NbPdGe (niobium palladium germanide) in Pnma / DFT-PBEsol / ΔHf: -0.57 eV atom⁻¹
tysonite-type bismuth(III) fluoride / HISS / calculated smallest direct gap: 7.586 eV
Nb4CoAs in P4/mcc, neutral Co vacancy, 24-atom cell, from the pure elements / DFT-PBEsol / formation energy: 2.79 eV
intermetallic SrLaCo in Cmcm, (001) surface plane, thickness t = 9.8 Å / vdW-DF2 / electronic density of states near the Fermi level (within about 0.2 eV): 1.086 states/eV per atom
Hf3Ti2Se9Te in P3m1, niobium at the hafnium position (site 1 of 3), substitution level 1/9 / r2SCAN+D3(BJ) / lattice parameter a: 3.676 Å / lattice constant c: 30.99 Å / mean dopant-site bond length (CN = 6): 2.623 Å / atomic volume change ΔΩ/Ω0: -1.222 %
intermetallic BaZnAl2 in R-3m, (11-20) surface plane, thickness t = 8.6 Å / PET-MAD-S 1.6 (machine-learned potential) / specific surface energy: 0.70 J/m2
intermetallic VRh2Ga in P4/mmm, (110) surface plane, thickness t = 7.9 Å / DFT-PBEsol / electronic density of states near the Fermi level (within about 0.2 eV): 0.823 states/eV per atom
LaCu4P3 (lanthanum copper phosphide) in P4/mmm, neutral vacant copper site, supercell of 32 atoms / DFT-PBEsol / electronic density of states near the Fermi level (within about 0.4 eV): 0.365 states/eV per atom
CaSn2Te3 (calcium tin telluride) in P-3m1, (11-20) surface plane, thickness t = 6.7 Å / SOGGA / calculated electronic band gap: 0.21 eV
intermetallic W2MoAl8 in C2/m, indium at the aluminum position (next to 7 Al and 5 W), substitution level 1/24 / DFT-HSE06 / substitution energy E_sub: 1.34 eV
Ti6CN2O3 in P-1, neutral N vacancy, 36-atom cell / r2SCAN+rVV10 / electronic density of states near the Fermi level (within about 0.4 eV): 0.468 states/eV per atom
intermetallic NiSn2 in Pnma, (010) surface plane, thickness t = 8.0 Å / HISS / calculated electronic band gap: 0.00 eV
intermetallic Ca4ZnAl in P4/mmm / DFT-HSE06 / calculated electronic band gap: 0.00 eV
cadmium metagermanate in R-3c / DFT-PBEsol / hole conductivity effective mass (directional harmonic mean): 1.909 m₀
intermetallic Y3CuGa2Al3 in P-62m / MACE-MPA-0 (machine-learned potential) (remark: without LO-TO splitting) / highest phonon wavenumber at q = 0 (without LO–TO splitting): 254 cm^-1
intermetallic Fe2Pd3Ni in C2/m, (100) surface plane, thickness t = 11.8 Å / DFT-PBEsol / specific surface energy: 2.10 J/m2
La3RuTe (lanthanum ruthenium telluride) in C2/m / DFT-PBEsol (remark: without LO-TO splitting) / highest phonon wavenumber at q = 0 (without LO–TO splitting): 155 cm^-1
intermetallic MgTi2Ir2, (101) surface slab, film thickness ~11 Å, plane indexed on the ordered lattice, Rh replacing the outermost Ir atoms / DFT (LDA) / calculated electronic band gap: 0.00 eV
MoOBrCl3 in P1 / rev-vdW-DF2 / V/N: 23.7 Å³ per atom
Hf8Si in I4/mmm / r2SCAN+SOC (remark: doubtful: it includes the strain energy of another functional's geometry) / ΔHf: -0.09 eV atom⁻¹
BaHfAs2 (barium hafnium arsenide) in P63/mmc, neutral vacant barium site, 32-site supercell, all Δμ = 0 relative to the elemental phases / BEEF-vdW (remark: doubtful: it includes the strain energy of another functional's geometry) / formation energy: 3.13 eV
LaPSe in Pnma, (110) surface plane, thickness t = 10.3 Å / HISS+SOC / calculated electronic band gap: 1.30 eV
AsTe2 in P-3m1, (10-10) surface plane, thickness t = 14.3 Å / HISS (remark: doubtful) / electronic density of states near the Fermi level (within about 0.2 eV): 0.430 states/eV per atom
K2MnI5Cl in I4mm / DFT-r2SCAN / ΔHf: -1.23 eV atom⁻¹